Simulation summary

Within HSE06, the point defect O_i in bixbyite diindium trioxide (charge +1, spin 1/2, about C1 symmetry, nucleus: In with 6 O at 2.16 to 2.23 Å, 4.69 Å from the atom with the most spin) (remark: the isotropic part lacks core polarization) is found to have a principal ¹¹⁵In hyperfine value (smallest in size) of -4.14 MHz, a principal ¹¹⁵In hyperfine value (middle in size) of -5.17 MHz and a principal ¹¹⁵In hyperfine value (largest in size) of -5.34 MHz. Within HSE06, Fe on Ga's site in InGaZnO4 (P2/m) (Ga and Zn ordered in rows, charge 0, spin 5/2, about Cs symmetry, nucleus: In with 6 O at 2.15 to 2.21 Å, 3.62 Å from the atom with the most spin, mean of 2 alike) (remark: the isotropic part lacks core polarization) is found to have a principal ¹¹⁵In hyperfine value (smallest in size) of 1.64 MHz, a principal ¹¹⁵In hyperfine value (middle in size) of 1.80 MHz and a principal ¹¹⁵In hyperfine value (largest in size) of 3.72 MHz. Within HSE06, a vacancy of In in zinc-blende InP (F-43m) (charge 0, spin 1/2, about Cs symmetry, nucleus: In with 4 P at 2.56 to 2.57 Å, 4.36 Å from the atom with the most spin, mean of 2 alike) (remark: a lower, rearranged state exists; the state is in doubt; the isotropic part lacks core polarization) is found to have a principal ¹¹⁵In hyperfine value (smallest in size) of 194 MHz, a principal ¹¹⁵In hyperfine value (middle in size) of 197 MHz and a principal ¹¹⁵In hyperfine value (largest in size) of 218 MHz.